First-principles data

Ga3Al3P5As (space group P3m1) by DFT (PBEsol) → m_e* 0.31 m0
In2BiSbS6 (space group Pmn21) by r2SCAN+D3(BJ)-ATM → m_e* 0.42 m0
sodium mercury telluride Na2HgTe2 (space group I4/mmm) by r2SCAN+D3(BJ) → m_e* 0.28 m0
Al8P4As3Sb (space group P3m1) by DFT (r2SCAN) → m_e* 0.39 m0
HfThI8 (space group I-4m2) by DFT (PBEsol) → m_e* 0.91 m0
AlB2P2As (space group I-4m2) by r2SCAN-L (remark: doubtful) → m_e* 0.36 m0
TlHBr (space group Immm) by DFT (r2SCAN) → m_e* 0.67 m0
Al7PSb6 (space group I-4m2) by DFT (r2SCAN) → m_e* 0.28 m0
Li2Sn2BrCl5 (space group P1) by AM05 (remark: doubtful) → m_e* 1.23 m0
barium nitride BaN6 (space group Fddd) by EV93 → m_e* 0.94 m0
ordered P2Se0.5S0.5 (space group P-1) by r2SCAN+rVV10 (remark: doubtful) → m_e* 0.25 m0
CdMg4S2Se3 (space group Imm2) by hybrid DFT (HSE06) → m_e* 0.22 m0
barium hafnium oxide Ba4Hf3O10 (space group I4/mmm) by DFT (PBEsol) → m_e* 0.49 m0
CaSiAs2 (space group I-42d) by mBEEF → m_e* 0.49 m0
CdMg3Se3Te (space group R3m) by DFT (PBEsol) → m_e* 0.16 m0
Ba4RhAsCl2 (space group P2/m) by DFT (PBEsol) → m_e* 0.45 m0